Calculated properties

[optB88-vdW//rev-vdW-DF2] Ni(CH2CHCH2)Cp adsorbed on Al-terminated NiAl(100) (remark: the same calculation in rev-vdW-DF2 missed its lab check on binding energies): harmonic free energy of adsorption at 10 Pa (200 °C) = -2.46 eV, harmonic free energy of adsorption at 10 Pa (300 °C) = -2.16 eV, harmonic free energy of adsorption at 10 Pa (400 °C) = -1.87 eV
[rev-vdW-DF2] adsorbed cyclo[CH2CHCHCH2CHCHCHCH] on θ-phase CuAl2(101) with Al/Cu termination (remark: this method missed its lab check on binding energies; the surface itself rearranges): harmonic free energy of adsorption at 10 Pa (200 °C) = 0.31 eV, harmonic free energy of adsorption at 10 Pa (300 °C) = 0.61 eV, harmonic free energy of adsorption at 10 Pa (400 °C) = 0.90 eV
[rev-vdW-DF2] Al(EtCp) adsorbed on Al/Ru-terminated RuAl(110) (remark: this method missed its lab check on binding energies): harmonic free energy of adsorption at 10 Pa (200 °C) = -1.83 eV, harmonic free energy of adsorption at 10 Pa (300 °C) = -1.55 eV, harmonic free energy of adsorption at 10 Pa (400 °C) = -1.27 eV